DFT results

## amorphous oxide of Ga and Zn in the atomic ratio 2:1, O atom (bonded to 2 Ga and 1 Zn; 2.64 Å from the defect) at an O vacancy (charge +2; the missing O was bonded to 3 Ga and 1 Zn; nearest metals Ga at 2.4 Å, Ga at 2.4 Å, Ga at 2.5 Å, Zn at 2.7 Å and Zn at 3.0 Å)
r²SCAN results
remark: not checked against measurements; a learned potential made the glass; includes a lasting rearrangement of the glass; without the cell's charged background, about 0.2 eV higher per unit of positive charge; with the core hole its sign may differ
initial-state chemical shift of the O 1s binding energy from its mean in the defect-free film: 0.24 eV
defect-induced initial-state shift in the O 1s binding energy of the same atom: 0.19 eV

## amorphous InGaZnO_x (In/Ga/Zn molar ratio 3/2/1), O atom (bonded to 2 In and 2 Ga; 2.55 Å from the defect) at interstitial H (charge -1; as a hydroxyl; nearest metals Zn at 2.4 Å, Zn at 2.6 Å, Ga at 2.7 Å, In at 2.7 Å and In at 3.0 Å)
r²SCAN results
remark: not checked against measurements; a learned potential made the glass; metals trap two of the electrons, and in HSE06 such forms are almost never as stable as charge +1; includes a lasting rearrangement of the glass; without the cell's charged background, about 0.2 eV higher per unit of positive charge; with the core hole its sign may differ
initial-state chemical shift of the O 1s binding energy from its mean in the defect-free film: 0.90 eV
defect-induced initial-state shift in the O 1s binding energy of the same atom: -0.46 eV

## am-In2O3, O atom (bonded to 3 In; 2.20 Å from the defect) at interstitial H (charge -1; as a hydroxyl; nearest metals In at 2.7 Å, In at 2.8 Å, In at 2.9 Å, In at 3.2 Å and In at 3.7 Å)
r²SCAN results
remark: not checked against measurements; a learned potential made the glass; metals trap two of the electrons, and in HSE06 such forms are almost never as stable as charge +1; without the cell's charged background, about 0.2 eV higher per unit of positive charge; with the core hole its sign may differ
initial-state chemical shift of the O 1s binding energy from its mean in the defect-free film: -0.15 eV
defect-induced initial-state shift in the O 1s binding energy of the same atom: 0.54 eV

## amorphous oxide of In and Ga in the atomic ratio 3:1, O atom (bonded to 2 In and 1 Ga; 3.75 Å from the defect) at interstitial H (charge -1; as H on metal; nearest metals Ga at 1.6 Å, Ga at 2.9 Å, In at 2.9 Å, In at 3.0 Å and Ga at 3.2 Å)
r²SCAN results
remark: not checked against measurements; a learned potential made the glass; usually not the lowest form at this charge; without the cell's charged background, about 0.2 eV higher per unit of positive charge; with the core hole its sign may differ
initial-state chemical shift of the O 1s binding energy from its mean in the defect-free film: -0.09 eV
defect-induced initial-state shift in the O 1s binding energy of the same atom: 0.00 eV